Calculated properties

| Compound | System | Functional | Remark | ¹²¹Sb Fermi contact hyperfine constant [MHz] | Anisotropic HFCC A_dip(¹²¹Sb) (with A∥ = A_iso + 2A_dip) [MHz] |
|---|---|---|---|---|---|
| argutite (GeO₂) | Sb–vacancy complex (Sb_{Ge}–V_{Ge}), charge -2, spin 1/2, about C1 symmetry, nucleus: Sb with 6 O at 1.86 to 2.04 Å, part of the defect, 4.44 Å from the atom with the most spin | r²SCAN on HSE06 geometries | the isotropic part lacks core polarization; in a test radical the isotropic part was over 25% off the all-electron value | -6.80 | 0.18 |